{"compound": "HfZr2N3", "space_group": "Immm", "method": "SevenNet-0 (machine-learned potential)", "formation energy [eV/atom]": -1.74}
{"compound": "Sn2Hf3Ge5", "space_group": "R3m", "method": "GGA-PBEsol", "formation energy [eV/atom]": 0.31}
{"compound": "hexagonal WSbI", "space_group": "P-6m2", "method": "LDA", "formation energy [eV/atom]": 0.36}
{"compound": "monoclinic SnGeSi2O8", "space_group": "C2", "method": "PBE+D3(BJ)", "formation energy [eV/atom]": -1.98}
{"compound": "rhombohedral ScSbSe2Te", "space_group": "R3m", "method": "PET-OMat-S+D3(BJ) (machine-learned potential)", "formation energy [eV/atom]": -0.92}
{"compound": "orthorhombic PbGeO2", "space_group": "Cmc21", "method": "r²SCAN", "remark": "doubtful: it includes the strain energy of another functional's geometry", "formation energy [eV/atom]": -1.13}
{"compound": "tetragonal SnHfCd2O6", "space_group": "P4/m", "method": "GGA-PBEsol", "formation energy [eV/atom]": -1.90}
{"compound": "orthorhombic Ni2MnFe3B6", "space_group": "Amm2", "method": "MACE-MPA-0 (machine-learned potential)", "formation energy [eV/atom]": -0.33}
{"compound": "orthorhombic Sn8AuAg", "space_group": "C222", "method": "r²SCAN", "remark": "doubtful: it includes the strain energy of another functional's geometry", "formation energy [eV/atom]": 0.08}
{"compound": "hexagonal ZrNbN2", "space_group": "P-6m2", "method": "PET-OMAD-S (machine-learned potential)", "formation energy [eV/atom]": -1.64}
{"compound": "monoclinic MoWSeTe3", "space_group": "Pm", "method": "LDA", "remark": "doubtful: it includes the strain energy of another functional's geometry", "formation energy [eV/atom]": -0.26}
{"compound": "tetragonal TiBi2ZnO6", "space_group": "P4mm", "method": "SevenNet-0 (machine-learned potential)", "formation energy [eV/atom]": -1.82}
{"compound": "cubic InTl", "space_group": "Fd-3m", "method": "GGA-PBE", "formation energy [eV/atom]": 0.02}
{"compound": "tetragonal ZnLaPt2", "space_group": "P4/mmm", "method": "PET-OMAD-S (machine-learned potential)", "formation energy [eV/atom]": -0.73}
{"compound": "Li6SbPTe8", "space_group": "Amm2", "method": "r²SCAN", "formation energy [eV/atom]": -0.56}
{"compound": "tetragonal PbSrF4", "space_group": "P4/nmm", "method": "rev-vdW-DF2", "formation energy [eV/atom]": -3.14}